Computed values

Within PBEsol, a Ga substitutional on Sn in cubic BaSnO3 (1 in 8) (remark: doubtful) is found to have a net spin magnetic moment per cell of 0.289 μB and a highest spin magnetic moment among all atomic sites of 0.026 μB.